First-principles data

Calculations on the reaction AsH2* → AsH* + H* (decomposition of an adsorbed fragment; the group's H moves to a surface Si atom that is two bonds from its site, and its As atom bonds to a surface Si atom that is two bonds from its site) at the two atoms of one dimer (Si-AsH2 and Si-H) on otherwise clean Si(001)-2×1 (2.36 nm² cell) with transition-state theory on rev-vdW-DF2//r2SCAN+rVV10 (remark: r2SCAN+rVV10 missed its lab check on barriers; a bare dimer is flat rather than buckled in some state; a spin crossing wasn't calculated) yield a log10 k (k in s⁻¹) at 400 °C of 6.6, a log10 k (k in s⁻¹) at 600 °C of 8.0, a log10 k (k in s⁻¹) at 800 °C of 9.0 and a log10 k (k in s⁻¹) at 1000 °C of 9.6.

Calculations on the reaction N-Hf(NH2)(NEtMe)2* + NH3 → N-Hf(NH2)2(NEtMe)* + HNEtMe (co-reactant's ligand exchange; following N-H* + Hf(NEtMe)4 → N-Hf(NEtMe)3* + HNEtMe and then N-Hf(NEtMe)3* + NH3 → N-Hf(NH2)(NEtMe)2* + HNEtMe; the grafted Hf is bonded to one NH and one NH2 of the surface) on β-Si<sub>3</sub>N<sub>4</sub>(0001) with 6.0 surface NH<sub>2</sub> and 6.0 surface NH species per square nanometre (1.50 nm² surface cell) with transition-state theory on HSE06-D3(BJ)//r2SCAN+rVV10 (remark: r2SCAN+rVV10 missed its lab check on barriers; the products lie above the transition state) yield a lg(k/s⁻¹), adsorbed state → TS, at 300 °C of 5.9 and a lg(k/s⁻¹), adsorbed state → TS, at 400 °C of 6.9.

Calculations on the reaction Cl* + H* → HCl(g) (recombinative desorption) at two bonded surface atoms (Si-Cl and Ge-H) on H-terminated Si(110) except at the reaction site (1.25 nm² surface cell) with transition-state theory on r2SCAN+rVV10 (remark: this method missed its lab check on barriers; the products lie above the transition state) yield a log10 k (k in s⁻¹) at 400 °C of -4.5, a log10 k (k in s⁻¹) at 600 °C of -0.3, a log10 k (k in s⁻¹) at 800 °C of 2.3 and a log10 k (k in s⁻¹) at 1000 °C of 4.1.

With transition-state theory on r2SCAN+rVV10, we obtain for the etch step (*O)3ZrF + HCl(g) → (*O)2ZrClF···*OH (HCl adding across the Zr-O back bond; Zr in place of the reacting Si atom) on hydroxylated (101) face of α-cristobalite (SiO<sub>2</sub>) bearing 4.9 Q³ silanols per nm² (1.63 nm² surface cell) (remark: this method missed its lab check on barriers; a lower adsorbed state, with the proton already passed, may exist) a log₁₀[k(25 °C)/s⁻¹] for reaction from the adsorbed complex of 9.1, a log₁₀[k(250 °C)/s⁻¹] for reaction from the adsorbed complex of 10.3 and a log₁₀[k(600 °C)/s⁻¹] for reaction from the adsorbed complex of 11.0.